{"compound": "Al1 Co1 Pt1 Ti1", "space_group": "F-43m", "method": "DFT (r2SCAN)", "DOS within ~0.2 eV of EF [states/eV per atom]": 0.202, "average Fermi velocity [10⁵ m/s]": 2.919, "spin polarization ratio near the Fermi energy [%]": 83.99, "largest local spin magnetic moment μ_spin [μ_B]": 1.686}